Computed values

r2SCAN meta-GGA predicts that an extra W atom in OSG (SiCOH) with a methyl group on every Si (total charge +1, sample mean over the set of cells) (remark: the glass is a bond-switching model) has a Bader charge of W (at the start of migration) of 1.75 e, a net spin moment (at the start of migration) of 1 μB, a distance from W to its nearest atom (at the start of migration) of 1.68 Å and a strain energy of the glass (at the start of migration) of 9.36 eV.
r2SCAN on r2SCAN+rVV10 geometries gives a surface W atom (bonded to 10 W, and to O and C of the adsorbate; level with the adsorbate-free surface's top heavy atom; one of 2 alike) beside intact adsorbed CoCp(CO)2 on pristine tungsten (110) substrate (at a coverage of 0.88/nm²) (remark: at best metastable, as a reacted form is lower) a Bader charge of W (ground state) of 0.38 e and a Bader charge of W (with the core hole, counting its charge) of -0.19 e.
r2SCAN meta-GGA predicts that vacancy-mediated migration of W in nickel disilicide (space group Fm-3m) (substitutional on the Ni site, paired with V_Ni) has a Bader charge of W (at the transition state) of 0.11 e, a magnetic moment of W (at the transition state) of 0 μB, a relaxation volume (at the transition state) of 10.1 Å³, a shortest W-Si distance (at the transition state) of 2.31 Å and a shortest W-Ni distance (at the transition state) of 2.73 Å.